| crystal | space group | system | method | remark | result |
|---|---|---|---|---|---|
| BaSrTi2O6 | Amm2 | Nb substituting for Ti, 1 in 8 | r2SCAN | - | unit cell dimension a 3.968 Å; b lattice parameter 7.945 Å; cell parameter along the c axis 7.947 Å; average distance from the impurity site to the 6 nearest atoms 1.987 Å; volumetric strain based on volume per atom 0.592 % |
| MoVS4 | P-6m2 | Sc substituting for V, 1 in 4 | r2SCAN | doubtful: it includes the strain energy of another functional's geometry | substitutional energy 0.00 eV |